First-principles data

Within r²SCAN + spin-orbit coupling, As2Te2S in R-3m (remark: The undoped crystal's own electrons and holes change the coefficient by 10 μV/K or more up to 10¹⁸ per cm³ at 600 K and up to 10¹⁹ at 900 K, and the second set's often at heavier doping and lower temperature too. Those values hang on the gap, and on giving electrons and holes the same relaxation time. r2SCAN usually makes a gap too narrow. HSE06 gives these bands a gap of 0.81 eV) is found to have a undoped carriers of each sign (300 K) of 1e+14 per cm³. SnBaS2 in P2_1/c was studied in r²SCAN + spin-orbit coupling, where its undoped carriers of each sign (900 K) equals 4.1e+14 per cm³. Within r²SCAN + spin-orbit coupling, ordered Cd0.2Zn0.8S in P3m1 is found to have a undoped carriers of each sign (900 K) of 1.8e+14 per cm³. Within r²SCAN + spin-orbit coupling, AlCuLa2S5 in Cmc2_1 is found to have a undoped carriers of each sign (600 K) of 1.9e+14 per cm³. Within HSE06 + spin-orbit coupling, full-Heusler Fe2NbAl in Fm-3m is found to have a undoped carriers of each sign (600 K) of 6.7e+14 per cm³ and a undoped carriers of each sign (900 K) of 5.5e+16 per cm³. Within HSE06 + spin-orbit coupling, antimonselite (antimony triselenide) is found to have a undoped carriers of each sign (600 K) of 4.6e+14 per cm³. InYSe2 in R-3m was studied in HSE06 + spin-orbit coupling, where its undoped carriers of each sign (600 K) equals 9.7e+14 per cm³. Within r²SCAN + spin-orbit coupling, CuYSrTe3 in Cmcm (remark: The undoped crystal's own electrons and holes change the coefficient by 10 μV/K or more up to 10¹⁹ per cm³ at 900 K, and the second set's often at heavier doping and lower temperature too. Those values hang on the gap, and on giving electrons and holes the same relaxation time. r2SCAN usually makes a gap too narrow. HSE06 gives these bands a gap of 0.97 eV) is found to have a undoped carriers of each sign (300 K) of 3e+13 per cm³. GaBiSr2O6 in I4/m was studied in HSE06 + spin-orbit coupling, where its undoped carriers of each sign (900 K) equals 2e+15 per cm³. SnAg3P7 in P2_1/m was studied in r²SCAN + spin-orbit coupling (remark: The undoped crystal's own electrons and holes change the coefficient by 10 μV/K or more up to 10¹⁸ per cm³ at 600 K and up to 10¹⁹ at 900 K, and the second set's often at heavier doping and lower temperature too. Those values hang on the gap, and on giving electrons and holes the same relaxation time. r2SCAN usually makes a gap too narrow. HSE06 gives these bands a gap of 1.09 eV), where its undoped carriers of each sign (300 K) equals 2.8e+13 per cm³. Within HSE06 + spin-orbit coupling, PdSrBaO3 in C2/m is found to have a undoped carriers of each sign (900 K) of 1.7e+15 per cm³.